Tl2TiBr6 (C2/m), on the lattice of Tl2ZrBr6 / hybrid DFT (HSE06) (remark: without LO-TO splitting) / highest-frequency Γ mode without LO–TO splitting 252 1/cm